First-principles data

compound; space group; case; theory; result
Mg3Zn4Te7; Cm; at the lattice parameters of Cd3Zn4Te7; r²SCAN+SOC; computed smallest valence-to-conduction band gap at the same k-point 1.833 eV
InGa4Al2P7; R3m; -; hybrid DFT (HSE06); computed smallest valence-to-conduction band gap at the same k-point 2.214 eV
ScIn3AlN5; Imm2; +1% biaxial strain in the (001) plane; GAM; computed smallest valence-to-conduction band gap at the same k-point 0.632 eV
ordered InP0.8Sb0.2; I-4m2; -; DFT (r2SCAN); computed smallest valence-to-conduction band gap at the same k-point 0.427 eV
Si6CSn4Ge; P1; under an applied pressure of 6 GPa; hybrid DFT (HSE06); computed smallest valence-to-conduction band gap at the same k-point 0.393 eV
SrZrN2; I-42d; under an applied pressure of 6 GPa; hybrid DFT (HSE06); "computed smallest valence-to-conduction band gap at the same k-point 3.753 eV; harmonic mean of the directional hole effective masses 0.943 m0"
ordered Ge0.4Si0.6; Imma; +2% (010) biaxial strain, out-of-plane dimension fixed; hybrid DFT (HSE06); computed smallest valence-to-conduction band gap at the same k-point 1.024 eV
Ca5Bi2O2; P4/mmm; +3.6% equibiaxial strain in (001); hybrid DFT (HSE06); "computed smallest valence-to-conduction band gap at the same k-point 1.585 eV; median optical transition energy 4.493 eV; strain energy Es 22.59 meV atom⁻¹; mean biaxial stress (tension positive) 4.002 GPa"